Computed values

crystal  space group  functional  result
Cd₃Zn₃S₂Te₄  No. 6  DFT-r2SCAN  electron effective mass 0.13 m0
Al₂PBi  No. 166  r²SCAN+D4  V/N 21 A^3/atom